C₆H₁₀N₂S₂ (space group C2/c, no. 15) was studied in r2SCAN+rVV10, where its VB1–VB2 splitting equals 0.00 eV.